Computed values

r²SCAN predicts that InN (space group P63mc) doped with 2.0×10²¹ cm⁻³ Ge (6.25% of the In sublattice) (non-SOC calculation, ordered array of neutral impurities, host at its undoped r2SCAN lattice constants) (remark: the same calculation in HSE06 missed its lab check) has a Fermi level position with respect to the valence band edge (EF − Ev) of 1.979 eV, a doping-induced increase in optical bandgap of 2.178 eV, an optical effective mass of electrons m*_opt of 0.580 m_0 and a Drude plasma frequency of 2.18 eV.
HSE06 on r2SCAN geometries gives P6_3mc ZnO with a substitutional Ge_Zn concentration of 8.8×10²⁰ cm⁻³ (2.08% of Zn sites) (neutral dopants in a periodic supercell, lattice constants fixed at the undoped r2SCAN values, 3m site symmetry, without SOC) (remark: this method missed its lab check; the Fermi level is uncertain) a Fermi level position with respect to the valence band edge (EF − Ev) of 3.749 eV and a doping-induced increase in optical bandgap of 1.424 eV.
TASK on r2SCAN geometries predicts that heavily Te-doped GaAlAs2 (P-4m2) with 3.12% substitution on the As sublattice (6.8×10²⁰ cm⁻³) (ordered alloy supercell, periodic charge-neutral doping, pristine r2SCAN lattice constants, SOC not included) (remark: the same calculation in HSE06 missed its lab check; the sampled k-points may miss some valleys) has a Fermi level position with respect to the valence band edge (EF − Ev) of 2.433 eV, an optical effective mass of electrons m*_opt of 0.337 m_0 and a Drude plasma frequency of 1.67 eV.
TASK on r2SCAN geometries gives MgZnO2 (space group 26, Pmc2₁) with an H concentration of 6.6×10²⁰ cm⁻³ on O sites (1.56% of them) (ordered alloy, periodic array of neutral dopants, site beside 2 Mg and 2 Zn, at the undoped r2SCAN lattice, site symmetry m, no spin-orbit coupling) (remark: the same calculation in HSE06 missed its lab check; another form is close in energy, and other methods may prefer it; the Fermi level is uncertain) a Fermi level position with respect to the valence band edge (EF − Ev) of 4.377 eV and a doping-induced increase in optical bandgap of 0.605 eV.
r²SCAN predicts that P6_3mc ZnO with a substitutional Ti_Zn concentration of 5.9×10²⁰ cm⁻³ (1.39% of Zn sites) (non-SOC calculation, ordered array of neutral impurities, host at its undoped r2SCAN lattice constants) (remark: the same calculation in HSE06 missed its lab check; the Fermi level is uncertain) has a Fermi level position with respect to the valence band edge (EF − Ev) of 2.412 eV and a doping-induced increase in optical bandgap of 1.317 eV.
TASK on r2SCAN geometries predicts that BP:C (F-43m, [C] = 2.7×10²¹ cm⁻³, 6.25% of the B sublattice) (non-SOC calculation, ordered array of neutral impurities, host at its undoped r2SCAN lattice constants) (remark: the same calculation in HSE06 missed its lab check; the Fermi level is uncertain) has a Fermi level position with respect to the valence band edge (EF − Ev) of 1.866 eV.
TASK on r2SCAN geometries gives InGaZnO4 (R3m) with Ce on 11.1% of the Zn sites (1.4×10²¹ cm⁻³) (crystal with Ga and Zn in separate layers, periodic array of neutral dopants, at the undoped r2SCAN lattice, no spin-orbit coupling) (remark: the same calculation in HSE06 missed its lab check; the Fermi level is uncertain) a Fermi level position with respect to the valence band edge (EF − Ev) of 4.064 eV and a doping-induced increase in optical bandgap of 1.406 eV.
r²SCAN gives cubic SrTiO3 (Pm-3m) with Ta/(Ta+Ti) = 3.7% (6.2×10²⁰ cm⁻³) (non-SOC calculation, ordered array of neutral impurities, host at its undoped r2SCAN lattice constants) (remark: the same calculation in HSE06 missed its lab check; forms that distort the whole host were lower) a Fermi level position with respect to the valence band edge (EF − Ev) of 2.467 eV, an optical effective mass of electrons m*_opt of 0.710 m_0 and a Drude plasma frequency of 1.10 eV.
LAK on r2SCAN geometries predicts that cubic SrTiO3 (Pm-3m) with Sb at 6.25% of the Ti positions and a dopant density of 1.0 × 10²¹ /cm³ (non-SOC calculation, ordered array of neutral impurities, host at its undoped r2SCAN lattice constants) (remark: the same calculation in HSE06 missed its lab check; forms that distort the whole host were lower) has a Fermi level position with respect to the valence band edge (EF − Ev) of 2.829 eV, an optical effective mass of electrons m*_opt of 0.807 m_0 and a Drude plasma frequency of 1.34 eV.
LAK on r2SCAN geometries predicts that BAs (F-43m) with Sn on 6.25% of the B sites (2.3×10²¹ cm⁻³) (periodic array of neutral dopants, at the undoped r2SCAN lattice, no spin-orbit coupling) (remark: the same calculation in HSE06 missed its lab check; the Fermi level is uncertain) has a Fermi level position with respect to the valence band edge (EF − Ev) of 1.892 eV.
LAK on r2SCAN geometries gives substitutionally In-doped Zn2SnO4 (P4122) (12.5% of Zn sites, 3.1×10²¹ cm⁻³) (neutral impurity under periodic boundary conditions, site surrounded by 4 O, site-symmetry group 2, cell held at the undoped r2SCAN lattice, without spin-orbit coupling) (remark: the same calculation in HSE06 missed its lab check; another form is close in energy, and other methods may prefer it; the Fermi level is uncertain) a Fermi level position with respect to the valence band edge (EF − Ev) of 3.865 eV and a doping-induced increase in optical bandgap of 1.600 eV.
TASK on r2SCAN geometries gives Cl-doped wurtzite CdS (P6₃mc) with 6.25% of the S sites replaced by Cl (1.2×10²¹ cm⁻³) (periodic doping, neutral charge state, lattice vectors held at pristine r2SCAN+rVV10 values, SOC off) (remark: the same calculation in HSE06 missed its lab check) a Fermi level position with respect to the valence band edge (EF − Ev) of 3.795 eV, a doping-induced increase in optical bandgap of 1.119 eV, an optical effective mass of electrons m*_opt of 0.535 m_0 and a Drude plasma frequency of 1.79 eV.
LAK on r2SCAN geometries gives CdTe (F-43m) with I on 1.56% of the Te sites (2.3×10²⁰ cm⁻³) (periodic array of neutral dopants, at the undoped r2SCAN+rVV10 lattice, no spin-orbit coupling) (remark: the same calculation in HSE06 missed its lab check) a Fermi level position with respect to the valence band edge (EF − Ev) of 2.139 eV, a doping-induced increase in optical bandgap of 0.802 eV, an optical effective mass of electrons m*_opt of 0.278 m_0 and a Drude plasma frequency of 1.06 eV.
r²SCAN predicts that InGaZnO4 (R3m) with Re on 11.1% of the In sites (1.4×10²¹ cm⁻³) (crystal with Ga and Zn in separate layers, periodic array of neutral dopants, at the undoped r2SCAN lattice, no spin-orbit coupling) (remark: the same calculation in HSE06 missed its lab check) has a Fermi level position with respect to the valence band edge (EF − Ev) of 3.041 eV, a doping-induced increase in optical bandgap of 1.303 eV, an optical effective mass of electrons m*_opt of 0.523 m_0 and a Drude plasma frequency of 1.90 eV.
HSE06 on r2SCAN geometries gives cubic BN (F-43m) with Si at 3.12% of the B positions and a dopant density of 2.7 × 10²¹ /cm³ (non-SOC calculation, ordered array of neutral impurities, host at its undoped r2SCAN lattice constants) (remark: this method missed its lab check) a Fermi level position with respect to the valence band edge (EF − Ev) of 6.274 eV, an optical effective mass of electrons m*_opt of 0.427 m_0 and a Drude plasma frequency of 2.93 eV.
TASK on r2SCAN geometries predicts that BAs (F-43m) with Te on 1.56% of the As sites (5.7×10²⁰ cm⁻³) (periodic array of neutral dopants, at the undoped r2SCAN lattice, no spin-orbit coupling) (remark: the same calculation in HSE06 missed its lab check) has a Fermi level position with respect to the valence band edge (EF − Ev) of 1.736 eV, an optical effective mass of electrons m*_opt of 0.315 m_0 and a Drude plasma frequency of 1.58 eV.
r²SCAN gives In2O3 (Ia-3) with Mo on 1.56% of the In sites (4.8×10²⁰ cm⁻³) (periodic array of neutral dopants, site beside 6 O, at the undoped r2SCAN lattice, site symmetry -3, no spin-orbit coupling) (remark: the same calculation in HSE06 missed its lab check; another form is close in energy, and other methods may prefer it; dopant states pin the Fermi level, so the carrier count is an estimate) a Fermi level position with respect to the valence band edge (EF − Ev) of 2.175 eV, a doping-induced increase in optical bandgap of 0.526 eV, an optical effective mass of electrons m*_opt of 0.285 m_0 and a Drude plasma frequency of 0.911 eV.
r²SCAN gives cubic SrTiO3 (Pm-3m) with La at 12.5% of the Sr positions and a dopant density of 2.1 × 10²¹ /cm³ (non-SOC calculation, ordered array of neutral impurities, host at its undoped r2SCAN lattice constants) (remark: the same calculation in HSE06 missed its lab check; forms that distort the whole host were lower) a Fermi level position with respect to the valence band edge (EF − Ev) of 2.727 eV, an optical effective mass of electrons m*_opt of 0.812 m_0 and a Drude plasma frequency of 1.89 eV.
TASK on r2SCAN geometries predicts that MgZnO2 (Pmc2₁) with 6.25% Ta substitution for Mg (1.3×10²¹ cm⁻³) (ordered alloy, periodic array of neutral dopants, at the undoped r2SCAN lattice, site symmetry 1, no spin-orbit coupling) (remark: the same calculation in HSE06 missed its lab check; another form is close in energy, and other methods may prefer it) has a Fermi level position with respect to the valence band edge (EF − Ev) of 4.756 eV, a doping-induced increase in optical bandgap of 0.989 eV, an optical effective mass of electrons m*_opt of 0.701 m_0 and a Drude plasma frequency of 1.61 eV.
TASK on r2SCAN geometries gives BP:Ge (F-43m, [Ge] = 2.7×10²¹ cm⁻³, 6.25% of the B sublattice) (non-SOC calculation, ordered array of neutral impurities, host at its undoped r2SCAN lattice constants) (remark: the same calculation in HSE06 missed its lab check; the Fermi level is uncertain) a Fermi level position with respect to the valence band edge (EF − Ev) of 1.790 eV.
r²SCAN predicts that BAs:Ge (F-43m, [Ge] = 1.1×10²¹ cm⁻³, 3.12% of the B sublattice) (non-SOC calculation, ordered array of neutral impurities, host at its undoped r2SCAN lattice constants) (remark: the same calculation in HSE06 missed its lab check) has a Fermi level position with respect to the valence band edge (EF − Ev) of 1.569 eV, an optical effective mass of electrons m*_opt of 0.370 m_0 and a Drude plasma frequency of 2.06 eV.
HSE06 on r2SCAN geometries gives MgZnO2 (Pmc2₁) with 12.5% Ce substitution for Mg (2.6×10²¹ cm⁻³) (ordered alloy supercell, periodic charge-neutral doping, pristine r2SCAN lattice constants, SOC not included) (remark: this method missed its lab check; the Fermi level is uncertain) a Fermi level position with respect to the valence band edge (EF − Ev) of 5.263 eV and a doping-induced increase in optical bandgap of 1.447 eV.